{"formula": "C14 ZrAl2", "sg": "P6_3/mmc", "xc": "HSEsol+SOC", "calculated energy band gap [eV]": 0.00, "experimental value": "band gap = 0 eV (a metal, no gap)"}
{"formula": "tetragonal MoVIr2", "sg": "P4/mmm", "xc": "r²SCAN", "density of states N(E) averaged over approximately EF ± 0.2 eV [states/eV per atom]": 0.835, "mean Fermi speed [10⁵ m/s]": 4.717, "direction-averaged Drude plasma frequency [eV]": 7.276, "Drude ħω_p (ab-plane component) [eV]": 7.654, "Drude plasma energy ħω_p along the c axis [eV]": 6.454, "bulk resistivity × MFP, directional mean [10⁻¹⁶ Ω m²]": 6.036}
{"formula": "orthorhombic CdInAlO4", "sg": "Imma", "xc": "r²SCAN", "volume per atom [Å^3/atom]": 12.1}
{"formula": "tetragonal CdY2Ag", "sg": "P4/mmm", "case": "+1.2% isotropic strain within the (001) plane", "xc": "PBEsol", "volume per atom [Å^3/atom]": 24.3}